DFT results

| compound | space group | system | method | remark | result |
|---|---|---|---|---|---|
| Cu2In5Sr | C2/m | - | DFT (LDA) | doubtful: it includes the strain energy of another functional's geometry | E_f -0.21 eV/atom |
| In3La3NiPt2 | P31m | neutral interstitial Ni, 27-atom cell, μ_i = μ_i(pure element) | SevenNet-l3i5 (machine-learned potential) | - | energy of formation 0.99 eV |
| K2MgCoH6 | P-3 | neutral Li interstitial, 30-atom cell | DFT-PBEsol | - | density of states N(E) averaged over approximately E_F ± 0.4 eV 0.258 states/eV per atom |
| Fe4O11Sr4 | Cmmm | N-for-O substitution (site 1 of 3), 1 out of 22 | DFT-r2SCAN | not the ground state | density of states N(E) averaged over approximately E_F ± 0.4 eV 0.183 states/eV per atom; degree of spin polarisation around E_F -43.34 %; net magnetic moment of the simulation cell (spin only) 33.7 μ_B; largest local magnetic moment (spin contribution) 3.736 μ_B |